Calculations on the (101) surface of tetragonal Pd4P (space group P-42_1c) with r²SCAN yield a specific surface energy of 1.49 J m-2. With GGA-PBE, we obtain for the (0001) surface of hexagonal BaAuSb (space group P6_3/mmc) a specific surface energy of 0.64 J m-2. Calculations on the (101) surface of tetragonal CuGeP2 (space group I-42d) with r²SCAN yield a specific surface energy of 0.87 J m-2. With r²SCAN, we obtain for the (112) surface of orthorhombic Y2Ru2Al (space group Immm) a specific surface energy of 1.42 J m-2. With r²SCAN, we obtain for the (01-12) surface of hR24-WB3 a specific surface energy of 3.11 J m-2. Calculations on the (001) surface of monoclinic KSiHS (space group P2_1/m) with r2SCAN+rVV10 yield a specific surface energy of 0.21 J m-2. Calculations on the (110) surface of cubic Hf2TcOs (space group Fm-3m) with r²SCAN yield a specific surface energy of 2.73 J m-2. With r²SCAN, we obtain for the (210) surface of cubic RaPtP (space group P2_13) a specific surface energy of 0.60 J m-2. Calculations on the (001) surface of tetragonal YOI (space group P4/nmm) with r2SCAN+D4 yield a specific surface energy of 0.10 J m-2. With GGA-PBE, we obtain for the (001) surface of tetragonal Ba5Si3 (space group I4/mcm) a specific surface energy of 0.45 J m-2. Calculations on the (10-1) surface of monoclinic Pt3Zn (space group P2/m) with r²SCAN yield a specific surface energy of 1.59 J m-2. Calculations on the (11-20) surface of hexagonal Ac3Mg3Ni2Zn (space group P-62m) (ISPIN = 1) with r²SCAN yield a specific surface energy of 0.84 J m-2.